[Mg(C2H3O2)(OH)(H2O)4]⁰(aq), octahedral, singlet, ligand bound by 1 carboxyl O; ligand, in any protonation state: acetate by B3LYP-D4/C-PCM with no outer waters → maximum harmonic vibrational wavenumber 3840 1/cm
reactant complex (RC) for the ligand-exchange reaction SiH2F2 + AlH3 → SiH3F + AlH2F in the gas phase, singlet by ωB97M-V//ωB97X-D3(BJ) (remark: not checked against measurements) → enthalpy minus the summed enthalpies of the isolated reactants, all at 298 K -37.3 kJ mol⁻¹
MgO (space group Fm-3m), Na on Mg's site next to Ti on Mg's site, charge 0, spin 1/2, about Cs symmetry by r²SCAN on HSE06 geometries → spin population summed over all Mg atoms 0.01 electrons, spin population summed over all Na atoms 0.00 electrons, spin population summed over all O atoms 0.10 electrons, spin population summed over all Ti atoms 0.88 electrons
w-AlN, Mg-for-Al substitution complexed with the Al vacancy (Mg_Al–V_Al), net spin 2 μB at charge +2 and 1 μB at charge +1, in a metastable form at charge +1 by HISS (remark: the same atoms are lower as another defect; one charge is never the lowest (negative U)) → configuration-coordinate difference ΔQ between the q = +2 and q = +1 equilibrium geometries 1.14 amu^½ Å, ΔR_max between charge states +2 and +1 0.10 angstrom
Be-doped tetragonal (P42/nmc) ZrO2 with Be on 3.12% of cation sites and compensating vacancies on 1.56% of O sites, clamped to the polar phase's (001) plane at 0% biaxial strain, in its own lowest orientation, one quasi-random Zr31BeO63 cell by DFT (r2SCAN) (remark: the same calculation in r2SCAN+rVV10 missed its lab check; the tetragonal cell has distorted in this method) → ΔE vs. polar Pca21 film 2.6 meV per formula unit
gas-phase protolysis Cu(iPr-amd) + HN(CH3)2 → Cu(N(CH3)2) + HiPr-amd, HiPr-amd: N,N'-diisopropylacetamidine, iPr-amd: N,N'-diisopropylacetamidinate by PBE0-D3(BJ)//ωB97X-D3(BJ) (remark: the same calculation in ωB97M-V missed its lab check on transition metals' reaction enthalpies) → reaction enthalpy ΔH_r (298 K) 75.6 kJ mol⁻¹
cubic SrTiO3 (Pm-3m) with Ta at 6.25% of the Ti positions and a dopant density of 1.0 × 10²¹ /cm³, periodic array of neutral dopants, at the undoped r2SCAN lattice, no spin-orbit coupling by TASK on r²SCAN geometries (remark: not checked against measurements; forms that distort the whole host were lower) → v_doped/v_undoped (band velocity at the Fermi surface, supercell folding corrected) 1.01, Bloch character of the unfolded band at the Fermi energy 99 %, projection of the band onto Ta atoms at the Fermi surface 2.6 %, host band weight on the substitution site before doping (at the Fermi surface) 6.1 %
hexagonal La2O3, Ge-for-La substitution complexed with a Si-for-La substitution (Ge_La–Si_La), charge -1, spin 1/2, about C1 symmetry, nucleus: La with 7 O at 2.36 to 2.80 Å, 3.41 Å from the atom with the most spin by r²SCAN on HSE06 geometries (remark: this charge is never the stable one) → spin-up minus spin-down electron count in the atom's Voronoi cell 0.030 electrons